Calculated properties

formula & theory & remark & result \\
\hline
hexagonal WSe$_2$(0001) deposited on trigonal SrGeTeO$_6$(0001) & r²SCAN+rVV10 & - & work per unit area to separate the interface into two free surfaces 0.32 J m⁻²; shortest interfacial contact distance 3.13 Å; dipole-induced potential shift at the interface 0.43 eV \\
monoclinic BeP$_2$(11$\bar{1}$) covered by cubic HfO$_2$(111) & r²SCAN+rVV10 with HSE06 band edges & - & valence-band edge of HfO$_2$ above that of BeP$_2$ -3.21 eV; conduction-band edge of HfO$_2$ above that of BeP$_2$ 0.68 eV \\
cubic ZrB$_{12}$(110) deposited on cubic InAs(110) & r²SCAN+rVV10 & this method failed a lab check: work of separation & work per unit area to separate the interface into two free surfaces 1.59 J m⁻² \\
monoclinic Ni$_3$Sn$_4$(001) deposited on cubic BaO(100) & r²SCAN+rVV10 & this method failed a lab check: work of separation & work per unit area to separate the interface into two free surfaces 0.78 J m⁻² \\
crystalline HfWC2 on amorphous HfO2 & r²SCAN with HSE06 band edges & a learned potential made the glass; doubtful & hole injection barrier 3.899 eV \\
monoclinic As$_2$Te$_3$(001) covered by tetragonal SrWO$_4$(001) & r²SCAN+rVV10 with HSE06 band edges & - & valence-band edge of SrWO$_4$ above that of As$_2$Te$_3$ -3.47 eV; conduction-band edge of SrWO$_4$ above that of As$_2$Te$_3$ 1.82 eV \\
Fm-3m HoAs(100) on P63cm YInO3(10-10) & r²SCAN+rVV10 & this method failed a lab check: work of separation & work per unit area to separate the interface into two free surfaces 1.05 J m⁻² \\
cubic SrHg(111) deposited on D019 Ti$_3$Al(0001) & r²SCAN+rVV10 & - & work per unit area to separate the interface into two free surfaces 2.05 J m⁻²; shortest interfacial contact distance 2.78 Å; V$_{CPD}$ -1.35 eV \\
Y3Ba on amorphous ZrO2 & r²SCAN with HSE06 band edges & a learned potential made the glass; doubtful & hole injection barrier 4.369 eV \\
Ccce AuSn4(010) on P42/mnm MgH2(100) & r²SCAN+rVV10 & this method failed a lab check: work of separation & work per unit area to separate the interface into two free surfaces 0.55 J m⁻² \\
cubic HfW$_2$(110) deposited on rhombohedral Ga$_7$Te$_{10}$(01$\bar{1}$2) & r²SCAN+rVV10 & this method failed a lab check: work of separation & work per unit area to separate the interface into two free surfaces 2.65 J m⁻² \\
bilayer SbS$_2$ & r²SCAN+rVV10 & this method failed a lab check: work of separation & energy per unit area required to separate the layers 0.321 J m⁻² \\